{"compound": "As substituting for Si at the coincidence interface of Pnma NiSi(010) with Ta-terminated WC-type TaN(0001)", "system": "substituting for Si 3.0 Å from the interface plane, one solute atom per 1.42 nm², matched at 5:19 surface cells, rotated by 7.4°, TaN strained by 3.5% and -3%", "method": "r²SCAN", "remark": "not checked against measurements; an idealized interface, with no sites tried inside the TaN", "E_seg vs. substitutional solute in bulk NiSi (E_seg < 0: segregation favored) [eV]": -0.22}
{"compound": "MnP-type NiSi with Zn substituted on Ni sites at the (011) twin boundary", "system": "A = 0.66 nm² per solute", "method": "GGA-PBEsol", "remark": "not checked against measurements", "ΔE_seg for the lowest-energy segregation site, bulk NiSi substitutional reference (negative = attractive) [eV]": -0.55}